First-principles data

TaN (WC-type), (10-12) twin boundary, Al on Ta site, A = 0.69 nm² per solute / r2SCAN (remark: not checked against measurements) / ΔE_seg for the lowest-energy segregation site, bulk TaN substitutional reference (negative = attractive): -1.41 eV